First-principles data

[PBEsol] hydroxylated α-cristobalite SiO₂(101) (single silanols, 4.9 OH/nm²), band of the torsion of OH bonded to Si (mixed with the bend of OH bonded to Hf; one mode per cell) at the reacting site after the step O-Hf(C5H5)(NMe2)(OH)* + H2O → O-Hf(C5H5)(OH)2* + HNMe2 (earlier: HfCp(NMe2)3 binds at O-H and loses NMe2 as HNMe2, then H2O replaces the grafted group's NMe2 with OH, releasing HNMe2), 1.6 nm² surface cell (remark: such values missed their lab check in r2SCAN+rVV10; the product may have lower forms): harmonic wavenumber = 803 cm-1